{"formula": "Ta3W", "sg": "P4/mmm", "xc": "rev-vdW-DF2", "remark": "doubtful: it includes the strain energy of another functional's geometry", "mixing enthalpy (reference states: W and Ta, both in space group Im-3m) [meV per atom]": -42.06}